Calculations on Mg2Ag5Sn2 [Amm2] with r2SCAN meta-GGA yield a formation energy from the elements of -0.01 eV per atom.
With r2SCAN meta-GGA, we obtain for V<sub>4</sub>Mo<sub>5</sub> [C2/m, No. 12] a formation energy from the elements of -0.14 eV per atom.